Within r²SCAN+rVV10, the sulfur-vacancy–fluorine complex near the interface of amorphous-Al₂O₃-capped monolayer MoS₂ (1.5 Å from interface 1, on the MoS₂ monolayer side) (remark: one site in one model; a broken-symmetry spin state; not checked against measurements) is found to have an E_bind of F (isolated-atom reference, positive = stable against loss of the atom), same charge -1 with and without the atom of 4.04 eV and an energy released on binding a free F atom, Fermi level at the conduction band minimum of monolayer MoS₂ of 4.04 eV. An O atom (bonded to 2 In and 2 Ga at 1.84 to 2.31 Å) in amorphous In-Ga oxide (In:Ga = 3:1) (defect-free, quenched sample 6) was studied in DFT-r2SCAN (remark: such values missed their lab check; a learned potential made the glass), where its oxygen-17 quadrupolar coupling C_Q equals -2.13 MHz and its electric field gradient asymmetry parameter equals 0.74. The ligand transfer O* + PF5 → O-PF4* + F*, which hands F to a top Sn atom (originally bonded to 5 O) on bare rutile SnO2(110) (1.29 nm² cell) was studied in RPBE//r²SCAN+rVV10 (remark: not checked against measurements; sensitive to the slab's thickness; the saddle may be that of another motion), where its Ea from the adsorbed state equals -0.05 eV, its TS energy relative to separated reactants equals -0.42 eV, its activation energy of the reverse reaction equals 0.14 eV and its effective barrier, defined as the largest rise from any state to a later state equals 0.00 eV. The recoil ejection of SiBr from the surface of slab of Si(100)-(2×1) with each dimer atom capped by one H and 1.7 caps per nm² subsequently exchanged for Br (center-of-mass impulse on SiBr along the outward normal, with its Si atom 2.08 Å below the highest atom and 3 Si-Si bonds to the substrate, cell area 1.18 nm², T = 0 K) was studied in DFT-r2SCAN (remark: Bader's method divides the host's own bonds unreliably), where its q_Bader of the kicked Si (before the kick) equals 0.47 e and its average Bader charge on the bonded Si neighbours prior to recoil equals 0.19 e. Within optB88-vdW//rev-vdW-DF2, CO* → C* + O* on F-precovered Mo(110) (10.7 F atoms/nm²) (supercell area of 1.12 nm²) (remark: not checked against measurements; the layer rearranges into a higher form than its reference, and a lower one may exist; the layer has a lower arrangement that the search missed) is found to have a reaction energy for separately adsorbed reactants and products of -1.68 eV. Within r²SCAN+rVV10, a bilayer of α-In2Se3-type In2S3 (fourfold side down) on α-In2Se3-type In2S3 (fourfold side up) in AcBbA AbBcA stacking (vertical pressure Pz = 1 GPa, site labels in bottom-up order, uppercase anions) (remark: not checked against measurements; a layer's own planes slip at some shifts, so it may keep its form only by symmetry) is found to have an energy (enthalpy) relative to AcBbA BcCaB stacking of 148.98 meV per unit cell and an interlayer spacing d (between the facing atomic planes) of 3.582 Å. Within DFT-PBEsol, N diffusion along the coincidence interface of Rh(111) with N-terminated WC-type TaN(0001) (16:13 heterointerface supercell, azimuthal angle 13.9°, misfit strain of 1.5% and 1.5% accommodated in TaN) (remark: the same calculation in r2SCAN missed its lab check; an idealized interface) is found to have a segregation energy relative to the most stable site in bulk Rh (negative = favourable) of -0.07 eV. Within r²SCAN+rVV10, a single Ag adatom on Pt(100) (remark: this method missed its lab check on barriers) is found to have an adatom migration barrier for hopping in the most favourable direction of 0.556 eV and an activation energy for adatom exchange with a surface atom of 0.900 eV. Within optB86b-vdW on r²SCAN geometries, Sb on Ti's site in RuTi in Pm-3m (rich limits set by the pure elements or spontaneous vacancies, ignoring other compounds) (remark: not checked against measurements) is found to have a solution energy of Sb under Ru-rich conditions, relative to bulk Sb of -0.31 eV and a solution energy of Sb under Ti-rich conditions, relative to bulk Sb of 1.22 eV. Within rev-vdW-DF2, the elementary step SiI₂OH* + * → SiI₂* + OH* on Si-terminated Mo₅Si₃(110) (remark: this method missed its lab check) is found to have an ETS − EIS, with the adsorbed reactant as initial state of 0.53 eV. The band of the antisymmetric C-H stretch of CH3 bonded to Si (6 modes per cell) at the reacting site after the step Ge-H* + SiMe3(NMe2) → Ge-SiMe3* + HNMe2 on Ge(111):H with one H on every atop site (1.2 nm² surface cell) was studied in DFT-PBEsol (remark: the product may have lower forms), where its intensity-weighted band center in the harmonic approximation equals 3026 cm⁻¹. F interstitial in amorphous Ga-Zn-O (Ga:Zn = 5:1) (site-averaged) was studied in DFT-r2SCAN (remark: a learned potential made the glass; not checked against measurements; a lower hop is often missed; one hop doesn't show how mobile it is), where its lowest energy barrier for one F jump between sites at charge state -1 equals 0.85 eV. Within r²SCAN on HSE06 geometries, a Ca dopant on an Y site neighboring a Ge dopant on an Y site (CaY–GeY) in cubic Y₂O₃ in Ia3̄, #206 (charge +2, spin 1, on the Y site with 6 O at a mean 2.28 Å and the Y site with 6 O at a mean 2.28 Å, about C1 symmetry, nucleus: O with 2 Y at 2.24 to 2.29 Å and 1 Ca at 2.38 Å, with the most spin) is found to have a quadrupolar coupling constant χ of oxygen-17 of -14.2 MHz and a spin density integrated over the atom's Voronoi cell of 0.793 electrons. Within r²SCAN ΔSCF, an In atom (with a share of the trapped electrons; neighbours O at 2.05, 2.10 and 2.13 Å; nearest metal In at 2.75 Å; 1.56 Å from the defect) at an O vacancy with one H 2.5 Å away (charge -1; as H on metal; the missing O was bonded to 3 In; the metals nearest to the vacant site are In at 1.6 Å, In at 1.9 Å, In at 2.2 Å, Ga at 3.2 Å and In at 3.5 Å) in amorphous oxide of In and Ga in the atomic ratio 1:1 (remark: not checked against measurements; a learned potential made the glass; metals trap two of the electrons, and in HSE06 such forms are almost never as stable as charge +1; without the cell's charged background, about 0.2 eV higher per unit of positive charge) is found to have an In 3d core-level shift (CLS) from the mean In binding energy in the pristine film of -0.55 eV. A Li dopant on a Ga site neighboring a missing O atom (LiGa–VO) in β-Ga₂O₃ (Ga site: 6-fold O coordination, mean distance 2.00 Å, O site: 3-fold Ga coordination, mean distance 1.87 Å, net moment 1 μB (q = -1) and 0 μB (q = -2), metastable geometry for q = -1) was studied in HISS (remark: one charge is never the lowest (negative U); such values missed their lab check), where its reorganization energy in charge state -1, from the optimized geometry of charge state -2 equals 1.45 eV, its HR factor, q = -1, starting at the q = -2 geometry equals 46, its energy of the effective phonon mode at charge -1, 1D configuration coordinate for the -1/-2 transition equals 27 meV, its reorganization energy in charge state -2, from the optimized geometry of charge state -1 equals 1.62 eV, its HR factor, q = -2, starting at the q = -1 geometry equals 43 and its energy of the effective phonon mode at charge -2, 1D configuration coordinate for the -1/-2 transition equals 34 meV. The reaction Ga(CH3)2* → GaCH3* + CH3(g) (desorption of a radical) at a surface As atom on otherwise adsorbate-free InAs(110) surface (1.57 nm² supercell) was studied in r²SCAN+rVV10, where its Ga–C bond length in the reactant state, before scission equals 1.96 Å.